Computed values

Within HSE06@PBE, the (11-20) CuPt-ordered Ga₀.₅Al₀.₅As surface (6.1 Å film) is found to have an electron affinity of 4.63 eV.
In experiments on GeTe (R3m), the electron affinity is 4.2 eV (2e+20 carriers per cm³, from Al-Al2O3-GeTe junction, tunnelling). the (11-20) α-germanium monotelluride surface (R3m, rhombohedral) (6.2 Å film) was studied in PBEsol, where its electron affinity equals 4.37 eV.
the (1 1 0) orthorhombic TiSnS₄ surface (Imma, orthorhombic) (7.5 Å film) was studied in PBEsol, where its electron affinity equals 5.51 eV.
Within PBE, an atomically thin sheet of ordered ZrSeTe₀.₇₅S₀.₂₅ (remark: doubtful) is found to have an electron affinity of 4.94 eV.
Within HSE06@PBE, the (11-20) rhombohedral InAlO₃ surface (R3m, rhombohedral) (6.5 Å film) is found to have an electron affinity of 4.47 eV.
the (1 1 1) cubic silver(I) oxide surface (10.9 Å film) was studied in PBEsol, where its electron affinity equals 4.64 eV.
the (1 1 0) β-mercuric sulfide surface (F-43m, cubic) (8.3 Å film) was studied in r2SCAN, where its electron affinity equals 4.78 eV.
the (1 0 0) tetragonal hafnium orthosilicate surface (P-42₁m, tetragonal) (9.0 Å film) was studied in PBEsol, where its electron affinity equals 3.13 eV.
Experiment gives HfO2 (phase not stated) an electron affinity of 2.5 eV. the (1 0 0) o-hafnia surface (Pca2₁, orthorhombic) (7.9 Å film) was studied in HSE06@PBE, where its electron affinity equals 2.46 eV.
An atomically thin sheet of 1T-hafnium diselenide (1 layer) was studied in optB88-vdW, where its electron affinity equals 5.13 eV.
As measured, GaAs (F-43m) has an electron affinity of 4.07 eV (single crystal, (110) face, photoelectric threshold minus gap). The (110) surface of SC16 GaAs (Pa-3) (9.7 Å film) was studied in HSE06, where its electron affinity equals 4.06 eV.
The (11-20) surface of MgCd2PAs (P3m1) (8.4 Å film) was studied in PBEsol, where its electron affinity equals 4.39 eV.
the (1 1 0) tetragonal ordered CsBr₀.₅I₀.₅ surface (P4/mmm, tetragonal) (9.3 Å film) was studied in PBEsol, where its electron affinity equals 1.45 eV.
Within PBE0@PBE, the (1 0 0) orthorhombic RuGeS surface (Pmn2₁, orthorhombic) (7.4 Å film) is found to have an electron affinity of 4.43 eV.
Within vdW-DF-cx, a sheet of skippenite (Bi2Se2Te) (R-3m) (3 layers) is found to have an electron affinity of 4.95 eV.
In the lab, InSb (cubic, F-43m) shows an electron affinity of 4.59 eV. the (10-10) wurtzite indium(III) antimonide surface (4.0 Å film) was studied in PW91, where its electron affinity equals 3.49 eV.
the (1 1 0) zinc-blende boron phosphide surface (16.1 Å film) was studied in r2SCAN+rVV10, where its electron affinity equals 5.11 eV.
Within LDA, the (11-20) trigonal ordered Cd₀.₅Hg₀.₅Se surface (P3m1, trigonal) (8.8 Å film) is found to have an electron affinity of 4.92 eV.
Within PBE+D3, the (0001) surface of ilmenite CdSnO3 (R-3) (5.0 Å film) is found to have an electron affinity of 4.15 eV.
Within r2SCAN, the (0 0 1) monoclinic InGaS₃ surface (C2/m, monoclinic) (7.0 Å film) (remark: doubtful: a label or description may not fit the structure that was computed) is found to have an electron affinity of 4.02 eV.
Within revPBE+D3(BJ), an atomically thin sheet of ordered In₀.₅Ga₀.₅Se (remark: doubtful) is found to have an electron affinity of 4.03 eV.
In experiments on the (110) surface of AlSb (F-43m), the electron affinity is 3.65 eV (single crystal, (110) face, photoelectric threshold minus gap). Within PBEsol, the (1 1 0) zinc-blende aluminum antimonide surface (10.9 Å film) is found to have an electron affinity of 4.42 eV.
In experiments on TiO2 (phase not stated), the electron affinity is 4.1 eV. Within PBE, the (1 0 0) titania-II surface (6.9 Å film) is found to have an electron affinity of 5.30 eV.
Within PBEsol, the (0 1 0) orthorhombic ordered Hg₀.₄Zn₀.₆S₀.₈Se₀.₂ surface (Imm2, orthorhombic) (4.0 Å film) is found to have an electron affinity of 3.84 eV.